According to harmonic transition-state theory on RPBE//rev-vdW-DF2, the reaction AlH3* + NiCl2* → AlH3Cl* + NiCl* on Al-terminated Ni2Al3(10-11) has a lg(k_f/s⁻¹) at 200 °C, site-normalised, unit coverages of 6.6, a lg(k_f/s⁻¹) at 300 °C, site-normalised, unit coverages of 7.7, a lg(k_f/s⁻¹) at 400 °C, site-normalised, unit coverages of 8.5 and a log10 k_b (s⁻¹ per site, unit coverages) at 300 °C of 6.4. At the r2SCAN level, a Zn atom (bonded to 4 O; 2.53 Å from the defect) at an O vacancy (charge +2; the missing O was bonded to 2 In and 2 Zn; nearest metals In at 2.4 Å, In at 2.4 Å, Zn at 2.5 Å, Zn at 2.5 Å and Zn at 2.8 Å) in indium zinc oxide (amorphous, 1 In per 2 Zn) (remark: such values missed their lab check; a learned potential made the glass; includes a lasting rearrangement of the glass) shows a ⁶⁷Zn quadrupolar coupling constant C_Q of -13.5 MHz and an asymmetry parameter of the nuclear quadrupole interaction of 0.54. At the r2SCAN level, selenium-doped cubic BN (space group F-43m), 3.12% N-site substitution, 2.7×10²¹ cm⁻³ (periodic dopants in charge state q = 0, undoped lattice parameters from r2SCAN, w/o SOC) (remark: not checked against measurements) shows a rigid-band E_F − E_CBM of the pure host at equal electron concentration of 0.741 eV and a rigid-band density of states at the Fermi level of the undoped host at the same electron concentration of 5.8e+21 per eV per cm³. According to LAK on r2SCAN geometries, a Zn atom (bonded to 4 O; 4.00 Å from the defect) at an O vacancy (charge +2; the missing O was bonded to 4 Zn; nearest metals Zn at 1.9 Å, Zn at 1.9 Å, Zn at 2.1 Å, Zn at 2.3 Å and Zn at 3.4 Å) in indium zinc oxide (amorphous, 1 In per 5 Zn) (remark: such values missed their lab check; a learned potential made the glass; includes a lasting rearrangement of the glass) has a ⁶⁷Zn quadrupolar coupling constant C_Q of 14.4 MHz. According to r2SCAN, an Rh atom dissolved interstitially in amorphous MgAl2O4 (charge state +2, E_F at midgap, averaged over the lowest-energy site of each cell) (remark: not checked against measurements; a learned potential made the glass) has a solution energy relative to bulk Rh of 3.69 eV and an E_sol vs. isolated Rh atom of -1.72 eV. According to r2SCAN+rVV10, C_i in rhombohedral MoS2 has a QTAIM charge of the C atom with the defect in the -1 charge state of -1.07 e and a QTAIM charge of the C atom with the defect in the -2 charge state of -1.05 e. According to r2SCAN+rVV10, a 3-atom Fe cluster on TiN(111), with a full layer of F in the places of the next N (lowest form found, unreacted with the surface) (remark: this method missed its lab check; rests on an intact structure that is metastable against reacting with the surface; an idealized termination) has a binding energy per atom relative to isolated adatoms (positive = bound) of 1.12 eV, a ΔE for detaching one adatom to infinite separation on the surface of 2.13 eV, an E_form per atom (vs. bulk metal) of 3.19 eV and an energy released per atom on forming the adsorbed cluster from free gas-phase atoms (positive if exothermic) of 1.69 eV. According to r2SCAN on r2SCAN+rVV10 geometries, a C atom (bonded to O and 2 C, and to Si of the surface) of intact adsorbed acetylacetone (enol) on Si(111)-2×2 with adatoms plus rest atoms, clean (adsorbate coverage of 0.65 per nm²) (remark: the real surface's full reconstruction is left out; at best metastable, as a reacted form is lower) has a ground-state q_Bader(C) of -0.01 e, a Q_Bader of C (final state, incl. core-hole charge) of -0.79 e and an extra electrons in the adsorbate's Bader volumes with the core hole relative to the ground state (overestimate of charge transfer) of 0.41. According to HSE06 on r2SCAN geometries, an In atom (bonded to 5 O; 3.95 Å from the defect) at an O vacancy holding one H (charge +1; as H on metal; the missing O was bonded to 3 In and 1 Zn; nearest metals Zn at 2.0 Å, In at 2.1 Å, In at 2.2 Å, In at 2.8 Å and In at 3.5 Å) in indium zinc oxide (amorphous, 2 In per 1 Zn) (remark: such values missed their lab check, which had only other elements; a learned potential made the glass) has an indium-115 quadrupolar coupling C_Q of 190 MHz. At the PBE0-D3(BJ)/SMD//B3LYP-D4 level, the aqueous reaction H4F2N2Si2 (SMILES F[Si]1(F)N[SiH2]N1) + H2O → SiF2(OH)(NHSiH2NH2) (1 mol dm⁻³ in pure water, undissociated forms, no explicit solvent) (remark: checked against only a few measurements) shows a Gibbs free energy of reaction at 25 °C of -97.6 kJ mol⁻¹. At the r2SCAN on r2SCAN+rVV10 geometries level, a surface O atom (bonded to 4 La; 0.8 Å below the adsorbate-free surface's top heavy atom) beside reacted XeF2 (split into Xe (on La) and 2 × F (on La)) on clean hexagonal La2O3(0001) (adsorbate coverage of 0.83 per nm²) (remark: other products may be lower) shows a ground-state q_Bader(O) of -1.36 e. According to LAK on r2SCAN geometries, an O atom (bonded to 2 Ga and 1 Zn; 2.69 Å from the defect) at an O vacancy (charge +2; the missing O was bonded to 1 In and 2 Ga; nearest metals Ga at 2.0 Å, In at 2.4 Å, Ga at 3.0 Å, Ga at 3.1 Å and Ga at 3.2 Å) in amorphous In-Ga-Zn oxide (In:Ga:Zn = 1:2:1) (remark: such values missed their lab check; a learned potential made the glass) has a ¹⁷O quadrupole coupling constant (C_Q) of -4.84 MHz. According to ωB97M-V//ωB97X-D3(BJ), the product adduct in the gas-phase ligand-exchange reaction of MoOCl3 with Al(C2H5)3 to give MoO(C2H5)Cl2 and Al(C2H5)2Cl (multiplicity = 2) (remark: not checked against measurements) has a 298 K enthalpy referenced to the isolated reactants of -197.3 kJ mol⁻¹. At the PBEsol on HSE06 geometries level, Cr_Ge in diamond-cubic Ge (at the measured lattice, charge -1, spin 3/2, about C3v symmetry, nucleus: Ge with 4 Ge at 2.43 to 2.45 Å, 6.12 Å from the atom with the most spin, mean of 3 alike) (remark: may be spin-contaminated; sensitive to the k-mesh; the isotropic part lacks core polarization) shows an isotropic hyperfine coupling A_iso of the ⁷³Ge nucleus of -4.82 MHz and a b(⁷³Ge) (hyperfine tensor with A∥ = a + 2b) of -0.04 MHz. At the PBEsol on rescaled r2SCAN geometries level, a free-standing [001] NW (diameter 0.49 nm) of Cu3Al (Pmmn) (transport along the wire at 300 K, repeat unit Al2Cu5 (7 atoms), axes chosen so that a is shorter than b) (remark: not checked against measurements; partly reconstructed from the ideal cut; run without spin, though it may be magnetic) shows a G_ball (ΔE_F = -0.2 eV) of 1.80 G₀, a G_ball (ΔE_F = -0.1 eV) of 1.66 G₀, a G_ball (ΔE_F = +0.1 eV) of 3.30 G₀ and a G_ball (ΔE_F = +0.2 eV) of 3.00 G₀. According to r2SCAN+rVV10, the reaction SiH(NMe2)3 → SiH(NMe2)2* + NMe2* (dissociative adsorption) on bare (-111) surface of monoclinic ZrO2 (simulation box cross-sectional area: 1.33 nm2) has a zero-point correction to the adsorption energy of the unreacted molecule of -0.01 eV and a ZPVE correction to the reaction energy from separated reactants to the product of 0.01 eV. At the r2SCAN level, F on O's site next to a vacancy of O in alpha-Al2O3 (R-3c) (net spin 1 μB at charge +2 and 0 μB at charge +1) (remark: the pair isn't bound at some charges; such values missed their lab check) shows an emission linewidth at 0 K for electron capture by the +2 charge state of 0.75 eV and a PL band width W(0 K) for hole capture by the +1 state of 0.77 eV. According to RPBE//r2SCAN+rVV10, the reaction H2S(g) → SH* + H* (dissociative adsorption; SH goes to the In atom and H to the P atom) at two top atoms that face each other across a trough (bare In and bare P) on InP(110) (clean surface) (simulation box cross-sectional area: 1.47 nm2) (remark: not checked against measurements) has a reactant adsorption energy (negative if bound) of -0.32 eV and a final-state energy referenced to the separated reactants of -0.38 eV. According to PBEsol, ZnSe (F-43m) (under [110] uniaxial tensile stress) (remark: the same calculation in r2SCAN missed its lab check) has a tensile σ_ideal (first true-stress peak) of 9.58 GPa. According to PBEsol ΔSCF on r2SCAN+rVV10 geometries, a surface O atom (bonded to Zn, and to Si of the adsorbate; accepting 2 H bonds from O; 0.1 Å above the adsorbate-free surface's top heavy atom) beside the adsorbed product of the step O-H* + SiMe3(NMe2) → O-SiMe3* + HNMe2 on hydroxylated w-ZnO(10-10), 3.0 OH_t + 3.0 OH_b + 3.0 H2O per nm² (adsorbate coverage of 0.75 per nm²) (remark: its lab check passed, but had no case like this; the product may have lower forms) has an O 1s binding energy (referenced to the vacuum level of the adsorbate-free surface, calibrated to one measured line) of 535.17 eV and a XPS chemical shift of O 1s from the substrate component of 0.13 eV. According to r2SCAN + T-matrix and Boltzmann transport, Cd_C in 4H-SiC (P63mc) (4H phase, C h-site, charge q = 0, 2 unpaired spins, isotropic average) (remark: this method missed its lab check; leaves out scattering by the defect's spin or reorientation) has a defect concentration at which κ_latt(300 K) is 10% below its defect-free value of 1.7e+18 cm^-3 and a defect concentration at which κ_latt(300 K) is 50% below its defect-free value of 2.6e+19 cm^-3. At the ωB97M-V//ωB97X-D3(BJ) level, the product complex of the gas-phase ligand exchange AlH(C2H5)2 + AlH3 → AlH2(C2H5) + AlH2(C2H5) (singlet) (remark: not checked against measurements) shows a 298 K enthalpy referenced to the isolated reactants of -142.3 kJ mol⁻¹. At the rev-vdW-DF2 level, an ordered monolayer of the phosphonic acid C4H11O3P (R-PO(OH)2 → RPO3* + H2, R = butyl) on pristine (111) facet of Al (packing density 3.63 molecules/nm², 1 per supercell) (remark: not checked against measurements; a thicker slab binds a little more weakly) shows a reaction energy per molecule relative to the uncoated surface and gas-phase molecules (negative = favorable) of -3.47 eV and an area-normalized reaction energy with respect to the uncoated substrate and the vapor (negative values favorable) of -12.6 eV/nm². At the transition-state theory on HSE06-D3(BJ)//r2SCAN+rVV10 level, the ligand transfer F* + Zn(C2H5)2 → C2H5* + ZnF(C2H5), which hands C2H5 to a top Al atom (originally bonded to 5 F) on fivefold-coordinated site on the α-AlF3 (01-12) surface (periodic surface cell, 1.92 nm² in area) (remark: r2SCAN+rVV10 missed its lab check on barriers; a lower path may exist; the products lie above the transition state) shows a log10 of the rate constant (s⁻¹) from the adsorbed state at 150 °C of 4.3, a log10 of the rate constant (s⁻¹) from the adsorbed state at 250 °C of 5.8 and a log10 of the rate constant (s⁻¹) from the adsorbed state at 350 °C of 6.9. At the HSE06//r2SCAN+rVV10 level, the reaction HF(g) → HF(surface, split or whole) on initially bare diamond(100), with symmetric dimers (2×1), after adsorbing 11.9 HF per nm² (periodic surface cell, 1.01 nm² in area) (remark: r2SCAN+rVV10 missed its lab check on metals; r2SCAN+rVV10's magnetism here may be an artefact) shows a mean energy of reaction for building up this coverage from zero of -2.19 eV and an average reaction energy from 7.9 per nm² to this coverage of -0.25 eV. At the r2SCAN on r2SCAN+rVV10 geometries level, a surface O atom (bonded to H and Hf, and to Hf of the adsorbate; accepting an H bond from O; level with the adsorbate-free surface's top heavy atom) beside intact adsorbed HfCl4 on hydroxylated m-HfO2(-111) with 2.3 terminal OH, 2.3 bridging OH and 2.3 H2O per nm² (adsorbate coverage of 0.76 per nm²) (remark: a bond of the surface opens) shows a ground-state q_Bader(O) of -1.34 e and a Q_Bader of O (final state, incl. core-hole charge) of -0.84 e. According to PW6B95-D3(BJ)//ωB97X-D3(BJ), the gas-phase protolysis Ta(CH3O)Br4 + CH3OH → Ta(CH3O)2Br3 + HBr (remark: the same calculation in ωB97M-V missed its lab check on transition metals' reaction enthalpies) has a 298 K reaction enthalpy of -29.7 kJ mol⁻¹. At the RPBE at r2SCAN's lattice level, the C_As–Te_As complex in CuAu-I ordered In0.5Ga0.5As (P-4m2) (In and Ga in alternate (001) planes (the real alloy is mostly random), charge 0, Cs symmetry, local vibrational mode: the 3rd highest of 3) shows a harmonic frequency calculated in the 64-atom host supercell with one k-point of 506 cm^-1. According to r2SCAN+rVV10, a wurtzite Al0.67Sc0.33N(0001) capacitor with short-circuited Mo(110) electrodes (8 cation planes thick, ordered alloy with zigzag chains of the rarer cation, bcc Mo strained to fit the film, abrupt single-domain model, with 1/3 H added for each outermost cation at its top interface, polarized away from the top interface, at the interface that the polarization points toward) (remark: not checked against measurements) has an interlayer spacing between the last cation layer of the film and the first electrode layer of 2.59 Å, a buckling of the first electrode layer of 0.42 Å, a Bader charge per unit area of the electrode half nearer the interface of -3.23 e/nm², a mean N Bader charge (outermost N sites of the film) of -2.21 e and a largest outward offset of the film's N from its terminal cation layer of -0.31 Å. According to r2SCAN, a Ga atom (bonded to 5 O; 3.83 Å from the defect) at interstitial H (charge +1; as a hydroxyl; nearest metals Ga at 2.3 Å, Ga at 2.5 Å, Zn at 2.6 Å, Ga at 2.6 Å and Zn at 3.1 Å) in gallium zinc oxide (amorphous, 5 Ga per 1 Zn) (remark: such values missed their lab check; a learned potential made the glass) has a NQCC C_Q for Ga-71 of -11.2 MHz and an asymmetry parameter of the nuclear quadrupole interaction of 0.41. At the ωB97M-V//ωB97X-D3(BJ) level, the gas-phase protolysis W(NH2)3Br2 + NH3 → W(NH2)4Br + HBr shows a transmission coefficient κ (Eckart tunneling, highest TS, 100 °C) of 1, a transmission coefficient κ (Eckart tunneling, highest TS, 200 °C) of 1, a transmission coefficient κ (Eckart tunneling, highest TS, 300 °C) of 1 and a transmission coefficient κ (Eckart tunneling, highest TS, 400 °C) of 1. At the DD-PBE0 on HSE06 geometries level, Al on Si's site next to Sn on Si's site in alpha-quartz SiO2 (P3221) (charge +1, spin 1, about C1 symmetry, nucleus: O with 1 Si at 1.60 Å and 1 Al at 1.67 Å, 2.74 Å from the atom with the most spin) (remark: HSE06, which gave the structure, may spread the hole too far) shows an isotropic ¹⁷O HFCC of -2.63 MHz, a ¹⁷O anisotropic hfi parameter (A∥ − a)/2 of -3.26 MHz, an oxygen-17 quadrupole coupling constant (QCC) of -3.71 MHz and an atomic spin population (Voronoi partitioning) of 0.048 electrons.